With r²SCAN-D4/SMD//B3LYP-D4, we obtain for the HF-induced splitting of the Si–N bond in a water-solvated silicon nitride cluster (Si(OH)3-NHSiH3) (3 further explicit waters, etchant at 1 mol/L, associative path) (remark: this method missed its lab check; the change with temperature is unreliable; ωB97M-V's Si-N barriers are far below those from measured etch rates) a log10 k (Eyring, per bond, k in s⁻¹, 80 °C, 1 M etchant) of 5.4.